First-principles data

At the harmonic transition-state theory on rev-vdW-DF2 level, CNH2* → CNH* + H* on Ni(111) (remark: this method missed its lab check on barriers) shows a log₁₀ of the forward rate constant kf (s⁻¹) at 200 °C of -0.2, a log₁₀ of the forward rate constant kf (s⁻¹) at 300 °C of 2.0, a log₁₀ of the forward rate constant kf (s⁻¹) at 400 °C of 3.5 and a log10(k_rev/s⁻¹) at 300 °C, per site at unit coverages of 1.6.

According to harmonic transition-state theory on RPBE//rev-vdW-DF2, dissociation of adsorbed Mo(CH2CHCHCH) into Mo* and CH2CHCHCH* on Mo(110) has a log₁₀ of the forward rate constant kf (s⁻¹) at 200 °C of 6.5, a log₁₀ of the forward rate constant kf (s⁻¹) at 300 °C of 7.6, a log₁₀ of the forward rate constant kf (s⁻¹) at 400 °C of 8.3 and a log10(k_rev/s⁻¹) at 300 °C, per site at unit coverages of 6.5.

At the harmonic transition-state theory on r2SCAN+rVV10//rev-vdW-DF2 level, the reaction Ru(C2H5)Cp(CO)2* + O* → Ru(cyclo[CCHCHCHCH])(C2H5)(CO)2* + OH* on Ru(10-11) (remark: the same calculation in rev-vdW-DF2 missed its lab check on barriers; a lower minimum lies just before the saddle) shows a log10 of the forward rate constant in site⁻¹ s⁻¹ at 200 °C and unit coverages of 7.0, a log10 of the forward rate constant in site⁻¹ s⁻¹ at 300 °C and unit coverages of 8.1 and a log10 of the forward rate constant in site⁻¹ s⁻¹ at 400 °C and unit coverages of 8.9.

According to harmonic transition-state theory on RPBE//rev-vdW-DF2, the reaction N2* → 2 N* on Ni-terminated δ-Ni2Si(100) (axes b < a < c) (remark: a much lower path may exist) has a log₁₀ of the forward rate constant kf (s⁻¹) at 200 °C of -20.8, a log₁₀ of the forward rate constant kf (s⁻¹) at 300 °C of -15.2, a log₁₀ of the forward rate constant kf (s⁻¹) at 400 °C of -11.3, a log10(k_rev/s⁻¹) at 300 °C, per site at unit coverages of 0.8 and a log10 γ at 300 °C, γ = reaction probability per gas-surface collision of -25.8.

At the harmonic transition-state theory on RPBE//rev-vdW-DF2 level, the reaction Ta(Cp)* → Ta* + (Cp)* on N-terminated ε-TaN(10-11) (remark: the saddle has no imaginary mode on a rigid slab) shows a log₁₀ of the forward rate constant kf (s⁻¹) at 200 °C of -26.4, a log₁₀ of the forward rate constant kf (s⁻¹) at 300 °C of -19.7, a log₁₀ of the forward rate constant kf (s⁻¹) at 400 °C of -15.0 and a log10(k_rev/s⁻¹) at 300 °C, per site at unit coverages of -2.3.

According to harmonic transition-state theory on optB88-vdW//rev-vdW-DF2, the reaction NH3* + F* → NH2* + HF* on Si-terminated NiSi2(111) (remark: the same calculation in rev-vdW-DF2 missed its lab check on barriers; no saddle was found on the path) has a log10 of the forward rate constant in site⁻¹ s⁻¹ at 200 °C and unit coverages of 1.6, a log10 of the forward rate constant in site⁻¹ s⁻¹ at 300 °C and unit coverages of 4.0 and a log10 of the forward rate constant in site⁻¹ s⁻¹ at 400 °C and unit coverages of 5.7.

At the harmonic transition-state theory on optB88-vdW//rev-vdW-DF2 level, the reaction SiCl2F2* → SiCl2F* + F* on Si-terminated NbSi2(10-12) (remark: the same calculation in rev-vdW-DF2 missed its lab check on barriers) shows a log₁₀ of the forward rate constant kf (s⁻¹) at 200 °C of 2.7, a log₁₀ of the forward rate constant kf (s⁻¹) at 300 °C of 4.3, a log₁₀ of the forward rate constant kf (s⁻¹) at 400 °C of 5.5, a log10(k_rev/s⁻¹) at 300 °C, per site at unit coverages of 1.2 and a log10 γ at 300 °C, γ = reaction probability per gas-surface collision of -8.4.

According to harmonic transition-state theory on rev-vdW-DF2, CCN(ads) → C2(ads) + N(ads) on Si-terminated tetragonal MoSi2(112) (remark: this method missed its lab check on barriers; a much lower path may exist) has a log₁₀ of the forward rate constant kf (s⁻¹) at 200 °C of -5.1, a log₁₀ of the forward rate constant kf (s⁻¹) at 300 °C of -2.0 and a log₁₀ of the forward rate constant kf (s⁻¹) at 400 °C of 0.2.

According to harmonic transition-state theory on rev-vdW-DF2, the reaction Rh(C2H4)2(Cp)* + O* → Rh(cyclo[CCHCHCHCH])(C2H4)2* + OH* on Rh(111) precovered with 5.1 O per nm² (surface cell area 1.57 nm²) (remark: this method missed its lab check on clean surfaces' barriers; may be too fast, as any rise to the separated fragments isn't counted) has a log10 of the forward rate constant in site⁻¹ s⁻¹ at 200 °C and unit coverages of 3.0, a log10 of the forward rate constant in site⁻¹ s⁻¹ at 300 °C and unit coverages of 4.7 and a log10 of the forward rate constant in site⁻¹ s⁻¹ at 400 °C and unit coverages of 5.9.

At the harmonic transition-state theory on optB88-vdW//rev-vdW-DF2 level, the reaction Ru(OH)* + H* → Ru* + H2O* on Ru/Si-terminated CsCl-type RuSi(110) (remark: the same calculation in rev-vdW-DF2 missed its lab check on barriers; the saddle is only one stage's, and another may be higher; DFT didn't follow the whole path) shows a log10 of the forward rate constant in site⁻¹ s⁻¹ at 200 °C and unit coverages of 1.8, a log10 of the forward rate constant in site⁻¹ s⁻¹ at 300 °C and unit coverages of 3.6, a log10 of the forward rate constant in site⁻¹ s⁻¹ at 400 °C and unit coverages of 4.9 and a log10(k_rev/s⁻¹) at 300 °C, per site at unit coverages of 9.1.

According to harmonic transition-state theory on RPBE//rev-vdW-DF2, the decomposition of chemisorbed or physisorbed Ni(C2H5)Cl to surface-bound Ni(C2H4)Cl and H on Al/Ni-terminated NiAl(110) (remark: the barrier may be too low, as DFT didn't follow the whole path) has a log₁₀ of the forward rate constant kf (s⁻¹) at 200 °C of 8.1, a log₁₀ of the forward rate constant kf (s⁻¹) at 300 °C of 9.0, a log₁₀ of the forward rate constant kf (s⁻¹) at 400 °C of 9.5 and a log10(k_rev/s⁻¹) at 300 °C, per site at unit coverages of 7.2.

According to harmonic transition-state theory on rev-vdW-DF2, loss of one H atom from adsorbed CH3CH2CH to the surface, forming CH3CH2C* and H*, on Al-terminated RuAl(100) (remark: this method missed its lab check on barriers) has a log₁₀ of the forward rate constant kf (s⁻¹) at 200 °C of -1.1, a log₁₀ of the forward rate constant kf (s⁻¹) at 300 °C of 1.4, a log₁₀ of the forward rate constant kf (s⁻¹) at 400 °C of 3.1 and a log10(k_rev/s⁻¹) at 300 °C, per site at unit coverages of 6.4.

At the harmonic transition-state theory on r2SCAN+rVV10//rev-vdW-DF2 level, CH2NH* → CH2* + NH* on Cu(111) (remark: the same calculation in rev-vdW-DF2 missed its lab check on barriers) shows a log₁₀ of the forward rate constant kf (s⁻¹) at 200 °C of -1.0, a log₁₀ of the forward rate constant kf (s⁻¹) at 300 °C of 1.1, a log₁₀ of the forward rate constant kf (s⁻¹) at 400 °C of 2.7, a log10(k_rev/s⁻¹) at 300 °C, per site at unit coverages of 5.4 and a log10 γ at 300 °C, γ = reaction probability per gas-surface collision of -7.3.

At the harmonic transition-state theory on rev-vdW-DF2 level, the reaction AlClI* → AlCl* + I* on Al-terminated Al3Ti(110) (remark: this method missed its lab check on barriers) shows a log₁₀ of the forward rate constant kf (s⁻¹) at 200 °C of 10.4, a log₁₀ of the forward rate constant kf (s⁻¹) at 300 °C of 10.8, a log₁₀ of the forward rate constant kf (s⁻¹) at 400 °C of 11.1 and a log10(k_rev/s⁻¹) at 300 °C, per site at unit coverages of 12.5.

According to harmonic transition-state theory on RPBE//rev-vdW-DF2, dissociation of adsorbed C2H4 into CH2CH* and H* on Si-terminated C54 TiSi2(111) has a log₁₀ of the forward rate constant kf (s⁻¹) at 200 °C of 5.7, a log₁₀ of the forward rate constant kf (s⁻¹) at 300 °C of 7.0, a log₁₀ of the forward rate constant kf (s⁻¹) at 400 °C of 7.9, a log10(k_rev/s⁻¹) at 300 °C, per site at unit coverages of 6.9 and a log10 γ at 300 °C, γ = reaction probability per gas-surface collision of -9.3.

According to harmonic transition-state theory on optB88-vdW//rev-vdW-DF2, the surface reaction AlBr(ads) → Al(ads) + Br(ads) on Al/Sc-terminated Al3Sc(111) (remark: the same calculation in rev-vdW-DF2 missed its lab check on barriers) has a log₁₀ of the forward rate constant kf (s⁻¹) at 200 °C of 11.4, a log₁₀ of the forward rate constant kf (s⁻¹) at 300 °C of 11.6, a log₁₀ of the forward rate constant kf (s⁻¹) at 400 °C of 11.7, a log10(k_rev/s⁻¹) at 300 °C, per site at unit coverages of 10.1 and a log10 γ at 300 °C, γ = reaction probability per gas-surface collision of 0.0.